Simulation summary

| formula | symmetry | case | functional | remark | result |
|---|---|---|---|---|---|
| lithium silver chloride (LiAg3Cl4) | I-42m, No. 121 | (100) surface plane, thickness t = 8.7 Å | WC | doubtful: it includes the strain energy of another functional's geometry | surface energy σ 0.31 J/m² |
| BaMgAu2 intermetallic | - | thin (11-20)-oriented layer, slab thickness of about 14 Å, surface indexed in the ordered cell | DFT-r2SCAN | - | vacuum work function 3.05 eV |
| beryllium zinc tin arsenide (BeZnSn2As4) | I-4, No. 82 | (100) surface plane, thickness t = 5.7 Å | DFT (LDA) | doubtful: it includes the strain energy of another functional's geometry | surface energy σ 0.93 J/m² |
| cobalt boride (Co7B3) | P6_3mc, No. 186 | Co-site Fe (site 1 of 3), site fraction 1/28 | DFT-PBEsol | - | mean density of states in a window of roughly ±0.4 eV centred on EF 0.989 states/eV per atom; spin polarization near the Fermi level -53.20 %; cell spin magnetic moment 28.64 μB; largest on-site spin moment 1.808 μB |
| La6CO5 | C2/m, No. 12 | - | DFT-PBEsol | - | lowest zone-center optical phonon frequency (negative if imaginary) 101.3 cm^-1 |
| radium hafnium sulfide (RaHfS3) | Amm2, No. 38 | neutral interstitial S, 30 atoms per supercell, pure elements as reference | AM05 | doubtful: it includes the strain energy of another functional's geometry | defect formation energy 2.72 eV |
| Zn6S2TeSe3 | P1, No. 1 | - | DFT-HSE06 | - | average bond length from Te to its 4 closest atoms 2.610 Å |
| FePd2Cu intermetallic | P4/mmm, No. 123 | - | DFT-HSE06 | - | magnetization M 0.97 Bohr magnetons per atom |